Calculated properties

Within r2SCAN, orthorhombic O$_5$Tb$_2$Ti is found to have a most intense Raman peak of 798 cm⁻¹, a percent area of the most intense Raman band of 18, a Raman scattering efficiency S of the strongest mode of 180 ×10⁻⁹ per cm per sr, a total Raman scattering efficiency of 960 ×10⁻⁹ per cm per sr and a ⟨ε$_∞$⟩ of 4.17. Ge$_2$P$_2$S$_6$ (Pc, No. 7) was studied in r2SCAN+rVV10 and r2SCAN, where its most intense Raman peak equals 62 cm⁻¹, its percent area of the most intense Raman band equals 14, its Raman scattering efficiency S of the strongest mode equals 1600 ×10⁻⁹ per cm per sr, its total Raman scattering efficiency equals 12000 ×10⁻⁹ per cm per sr and its ⟨ε$_∞$⟩ equals 6.33. CFNSSn (Pnma, No. 62) was studied in r2SCAN+rVV10 and r2SCAN, where its most intense Raman peak equals 119 cm⁻¹, its percent area of the most intense Raman band equals 20, its Raman scattering efficiency S of the strongest mode equals 750 ×10⁻⁹ per cm per sr, its total Raman scattering efficiency equals 3800 ×10⁻⁹ per cm per sr and its ⟨ε$_∞$⟩ equals 4.02. Within r2SCAN, CdZn3O4 (Pmn21) is found to have a most intense Raman peak of 436 cm⁻¹, a percent area of the most intense Raman band of 24, a Raman scattering efficiency S of the strongest mode of 240 ×10⁻⁹ per cm per sr, a total Raman scattering efficiency of 980 ×10⁻⁹ per cm per sr and a ⟨ε$_∞$⟩ of 4.99. Within r2SCAN, Al$_2$S$_{14}$SiY$_6$ (P3, No. 143) is found to have a most intense Raman peak of 401 cm⁻¹, a percent area of the most intense Raman band of 14, a Raman scattering efficiency S of the strongest mode of 210 ×10⁻⁹ per cm per sr, a total Raman scattering efficiency of 1500 ×10⁻⁹ per cm per sr and a ⟨ε$_∞$⟩ of 6.34. C$_6$H$_4$Cu$_2$N$_2$S$_2$ (Ama2, No. 40) was studied in r2SCAN+rVV10 and r2SCAN, where its most intense Raman peak equals 2137 cm⁻¹, its percent area of the most intense Raman band equals 20, its Raman scattering efficiency S of the strongest mode equals 1100 ×10⁻⁹ per cm per sr, its total Raman scattering efficiency equals 5600 ×10⁻⁹ per cm per sr and its ⟨ε$_∞$⟩ equals 4.42. Within r2SCAN, 8H-SiC (P63mc) is found to have a most intense Raman peak of 792 cm⁻¹, a percent area of the most intense Raman band of 31, a Raman scattering efficiency S of the strongest mode of 45 ×10⁻⁹ per cm per sr, a total Raman scattering efficiency of 140 ×10⁻⁹ per cm per sr and a ⟨ε$_∞$⟩ of 6.59. In experiments on SiC (3C, F-43m), the electronic permittivity is 6.38 (298 K). ClMg$_2$O$_4$P (Pna2$_1$, No. 33) was studied in r2SCAN, where its most intense Raman peak equals 960 cm⁻¹, its percent area of the most intense Raman band equals 51, its Raman scattering efficiency S of the strongest mode equals 34 ×10⁻⁹ per cm per sr, its total Raman scattering efficiency equals 68 ×10⁻⁹ per cm per sr and its ⟨ε$_∞$⟩ equals 2.64. CaNb$_2$O$_6$ (C2/m, No. 12) was studied in r2SCAN, where its most intense Raman peak equals 862 cm⁻¹, its percent area of the most intense Raman band equals 25, its Raman scattering efficiency S of the strongest mode equals 380 ×10⁻⁹ per cm per sr, its total Raman scattering efficiency equals 1500 ×10⁻⁹ per cm per sr and its ⟨ε$_∞$⟩ equals 3.96. CCdN$_2$ (R$\bar{3}$m, No. 166) was studied in r2SCAN, where its most intense Raman peak equals 214 cm⁻¹, its percent area of the most intense Raman band equals 68, its Raman scattering efficiency S of the strongest mode equals 770 ×10⁻⁹ per cm per sr, its total Raman scattering efficiency equals 1100 ×10⁻⁹ per cm per sr and its ⟨ε$_∞$⟩ equals 4.14. Ba2ZnS3 (Pnma) was studied in r2SCAN+rVV10 and r2SCAN, where its most intense Raman peak equals 313 cm⁻¹, its percent area of the most intense Raman band equals 14, its Raman scattering efficiency S of the strongest mode equals 83 ×10⁻⁹ per cm per sr, its total Raman scattering efficiency equals 610 ×10⁻⁹ per cm per sr and its ⟨ε$_∞$⟩ equals 5.01. P$_2$Rb$_3$S$_8$Sm (P2$_1$, No. 4) was studied in r2SCAN+rVV10 and r2SCAN, where its most intense Raman peak equals 429 cm⁻¹, its percent area of the most intense Raman band equals 35, its Raman scattering efficiency S of the strongest mode equals 480 ×10⁻⁹ per cm per sr, its total Raman scattering efficiency equals 1400 ×10⁻⁹ per cm per sr and its ⟨ε$_∞$⟩ equals 3.99. Within r2SCAN, Bi$_4$Pd$_4$Zr$_3$ (I$\bar{4}$2m, No. 121) is found to have a most intense Raman peak of 184 cm⁻¹, a percent area of the most intense Raman band of 18, a Raman scattering efficiency S of the strongest mode of 2800 ×10⁻⁹ per cm per sr, a total Raman scattering efficiency of 15000 ×10⁻⁹ per cm per sr and a ⟨ε$_∞$⟩ of 20.70. L21 AlMnRh$_2$ was studied in r2SCAN, where its most intense Raman peak equals 194 cm⁻¹. NbO$_5$P (Pna2$_1$, No. 33) was studied in r2SCAN, where its most intense Raman peak equals 1026 cm⁻¹, its percent area of the most intense Raman band equals 13, its Raman scattering efficiency S of the strongest mode equals 180 ×10⁻⁹ per cm per sr, its total Raman scattering efficiency equals 1400 ×10⁻⁹ per cm per sr and its ⟨ε$_∞$⟩ equals 3.85. Sr2Ca2As2O (I4/mmm) was studied in r2SCAN+rVV10 and r2SCAN, where its most intense Raman peak equals 124 cm⁻¹, its percent area of the most intense Raman band equals 82, its Raman scattering efficiency S of the strongest mode equals 320 ×10⁻⁹ per cm per sr, its total Raman scattering efficiency equals 390 ×10⁻⁹ per cm per sr and its ⟨ε$_∞$⟩ equals 6.77.